First-principles data

compound & space group & system & theory & remark & result & lab value \\
\hline
Ru2Ga3 & I4/mmm & on the lattice of Ru2Al3 & PBEsol & - & ρλ along the c-axis 18.12 10⁻¹⁶ Ω m² & - \\
Rb₂KCsTe₂ & P-3m1, #164 & - & r²SCAN & - & volume per atom 43 Å³/atom & - \\
HfTaMo2 & P4/mmm & - & PET-OMAD-S (machine-learned potential) & - & bulk modulus B 171 GPa & - \\
Mo₂ZrSiC₄ & P3m1, #156 & - & PBEsol & - & volume per atom 13 Å³/atom & - \\
anatase-type tin dioxide & - & - & GW (G0W0@PBEsol) & - & theoretical lowest direct bandgap 3.876 eV & SnO2 (tetragonal, P42/mnm): band gap 3.6 eV \\
Zn₂YCa & Fm-3m, #225 & - & HSE06 & - & density of electronic states g(E) within roughly 0.2 eV on either side of the Fermi level 0.503 states/eV per atom; Fermi velocity averaged over the Fermi surface 6.600 10⁵ m/s & - \\
AgNiCaSi₂ & F222, #22 & - & r²SCAN & - & length of lattice vector a 5.845 Å; lattice parameter b 5.880 Å; cell parameter along the c axis 9.918 Å; density 5.121 g/cm3; mean nearest-neighbor separation 2.554 Å; average distance from Ca to its 16 nearest neighbors 3.196 Å & - \\
GaIn₂Na₃O₆ & P-31m, #162 & +1% uniaxial strain along [0001] & PBEsol & without LO-TO splitting & highest Γ-point phonon frequency 504 cm⁻¹ & - \\
Ga₂Ag₂GeO₆ & C2/m, #12 & - & PBEsol & - & lowest ω_opt(Γ) (< 0 if imaginary) 69.94 cm⁻¹ & - \\
Ag3PS4 & I-42m & - & HSE06 & - & lowest ω_opt(Γ) (< 0 if imaginary) 16.53 cm⁻¹ & - \\
VCuAs & P4/nmm & - & PBEsol & - & volume per atom 14 Å³/atom & - \\
HfGeN₂O & I4mm, #107 & - & PBEsol & - & lowest ω_opt(Γ) (< 0 if imaginary) 144.7 cm⁻¹ & - \\